Calculated properties

| compound | space group | functional | computed band gap [eV] | expt. |
|---|---|---|---|---|
| HfMo2Mn | P4/nmm | r2SCAN meta-GGA | 0.00 | - |
| π-YBO3 | - | HSE06 hybrid DFT | 7.19 | - |
| TiSeF8 | Pna21 | r2SCAN+rVV10 | 4.72 | - |
| AgNbSiS4 | P2/m | r2SCAN+rVV10 | 0.00 | - |
| K6BeSi8 | Pa-3 | HSE06 hybrid DFT | 2.29 | - |
| Mn2Sc2Se5 | Cm | r2SCAN+rVV10 | 0.65 | - |
| BiVO4 | Cc | G0W0 with spin-orbit coupling | 3.71 | - |
| Mn2Fe4O3(PO4)3 | C2/c | r2SCAN+U | 0.54 | - |
| WO3 | P63 | HSE06 hybrid DFT | 3.26 | WO3 (phase not stated): band gap 2.7 eV (indirect, approximate) |
| K2LiSb3O9 | Pnn2 | HSE06 hybrid DFT | 4.04 | - |
| Bi3InTe6 | P3m1 | r2SCAN+rVV10 | 0.63 | - |
| HgIn2SnAs4 | I-42m | r2SCAN+rVV10 | 0.00 | - |
| Si5C2F12 | P-43m | HSE06 hybrid DFT | 7.85 | - |
| Sc2CrMoN4 | C2 | HSE06 hybrid DFT | 1.23 | - |
| KCuS | P63/mmc | HSE06 hybrid DFT | 1.73 | - |
| MoCrRh6 | P-6m2 | r2SCAN+rVV10 | 0.00 | - |